Simulation summary

When ZrGeTe₃ (R3̄, No. 148) is calculated with r2SCAN+rVV10, the theoretical density is 5.91 g/cm^3, the atomization energy per atom is 4.04 eV per atom and the DOS at E_F is 0.046 per eV per atom.
We ran DFT (r2SCAN) on Cs6AcSc(AsO4)4 (C2/m) and found that its theoretical density is 5.02 g/cm^3 and its atomization energy per atom is 4.62 eV per atom.
When K₂Zn₂Be₂Si₃O₁₁ (Imma, No. 74) is calculated with DFT (r2SCAN), the theoretical density is 3.32 g/cm^3, the energy above the convex hull of competing phases is -3 meV/atom and the atomization energy per atom is 5.52 eV per atom.
When CaBe2Ge2-type YIr₂Si₂ is calculated with DFT-PBEsol, the theoretical density is 10.75 g/cm^3 and the DOS at E_F is 0.46 per eV per atom.